Within r2SCAN+rVV10, the Ruddlesden-Popper phase Ca₃Hf₂O₇ (cell relaxed at zero pressure) (remark: not checked against measurements) is found to have an energy relative to 2 perovskite CaHfO3 + 1 rock-salt CaO of 295.9 meV per formula unit.